{"formula": "Ba3TiO5", "sg": "I4/mcm", "xc": "LDA", "formation energy [eV per atom]": -3.24}
{"formula": "Sn6SSe5", "sg": "C2/m", "xc": "r²SCAN+rVV10", "remark": "doubtful: it includes the strain energy of another functional's geometry", "formation energy [eV per atom]": -0.45}
{"formula": "Sn2Cu3Co3", "sg": "R-3m", "xc": "SevenNet-l3i5 (machine-learned potential)", "formation energy [eV per atom]": 0.06}
{"formula": "ordered MgS0.25Se0.75", "sg": "Cc", "xc": "MACE-MPA-0 (machine-learned potential)", "formation energy [eV per atom]": -1.30}